Simulation summary

| compound | symmetry | method | result |
|---|---|---|---|
| IrInGa | Pnma | r²SCAN | interband imaginary permittivity ε″ at 3 eV 14; interband imaginary permittivity ε″ at 5 eV 11 |
| Heusler YPd2Sb | - | r²SCAN | interband imaginary permittivity ε″ at 3 eV 6.7; interband imaginary permittivity ε″ at 5 eV 11 |
| PdAg5Au2 | Cm | r²SCAN | interband imaginary permittivity ε″ at 3 eV 6.3; interband imaginary permittivity ε″ at 5 eV 4.1 |
| Ti4C | R-3m | r²SCAN | interband imaginary permittivity ε″ at 0.5 eV 69; interband imaginary permittivity ε″ at 0.75 eV 43; interband imaginary permittivity ε″ at 1 eV 34; interband imaginary permittivity ε″ at 1.25 eV 25; interband imaginary permittivity ε″ at 1.5 eV 20; interband imaginary permittivity ε″ at 2 eV 15 |